[revPBE0] ordered Ba₂Al₀.₅In₀.₅SnAs (space group Pm, no. 6) (remark: doubtful: it includes the strain energy of another functional's geometry): Ba₂AlSnAs–Ba₂InSnAs mixing energy (P21/m endmembers as reference) = 3.607 meV/atom